Calculated properties

Zr2Fe3W (R-3m) by DFT-PBEsol => longitudinal sound speed in the polycrystalline material 5.499 km s⁻¹, aggregate shear-wave velocity V_S 2.755 km s⁻¹, elastic-constant Debye temperature T_D 376.6 K
Te2Se, sheet, two layers, turned 180°, Te over Se by r²SCAN+D3(BJ) => bilayer binding energy 0.204 J/m2